Computed values

crystal & system & functional & remark & vertical trap level above EV of In0.5Ga0.5As, charge state -2 → -3 [eV] & E_relax after vertical transition (-2 → -3) [eV] & vertical trap level above EV of In0.5Ga0.5As, charge state -3 → -2 [eV] & E_relax after vertical transition (-3 → -2) [eV] & total mass-weighted displacement, -2/-3 [amu^½ Å] \\
\hline
Ga vacancy (V_Ga) near the heterojunction of pseudomorphic In0.5Ga0.5As with InP(001) & In0.5Ga0.5As side of interface 1, depth 5.2 Å, 4 As first neighbours & HSE06 hybrid DFT & one site in one model; one charge is only metastable; this method missed its lab check & 0.69 & 0.14 & 0.43 & 0.11 & 2.6 \\